CO2 in P3121, B substituting for C, 1 in 18 by r2SCAN+D3(BJ) -> total magnetic moment per cell 1 μB, maximum spin magnetic moment on a single atom 0.092 μB
GeSi3 in P3m1, Al substituting for Si (site 8 of 9), 1 in 36 by PBE (remark: doubtful) -> total magnetic moment per cell 0.330 μB, maximum spin magnetic moment on a single atom 0.017 μB